formula & symmetry & theory & result \\
\hline
TaSc2CsO6 & R-3 & r2SCAN meta-GGA & K0 58 GPa \\
AcGaO3 & R-3c & r2SCANh & ε∞ 4.31; lowest zone-center optical phonon frequency 48 1/cm; maximum phonon frequency ω_max at Γ (with NAC) 733 1/cm \\